DFT results

When the (Fe(Ga) + P(N)) complex in α-gallium(III) nitride (S = 5/2 center, net charge 0, symmetry ~C3v) is calculated with PBEsol on HSE06 geometries, the combined contribution of all iron atoms to the net spin magnetisation is 3.67 electrons, the combined contribution of all gallium atoms to the net spin magnetisation is 0.24 electrons, the combined contribution of all nitrogen atoms to the net spin magnetisation is 0.87 electrons and the combined contribution of all phosphorus atoms to the net spin magnetisation is 0.22 electrons. When the (Fe(Ga) + Li(Ga)) complex in beta-gallia (C2/m) (-2 charge state, spin-5/2, at Ga sites with 6 and 6 O neighbors at average distances of 2.00 and 2.00 Å respectively, near-C1 symmetry) is calculated with HSE06, the combined contribution of all iron atoms to the net spin magnetisation is 4.28 electrons, the combined contribution of all gallium atoms to the net spin magnetisation is 0.04 electrons, the combined contribution of all lithium atoms to the net spin magnetisation is 0.00 electrons and the combined contribution of all oxygen atoms to the net spin magnetisation is 0.68 electrons.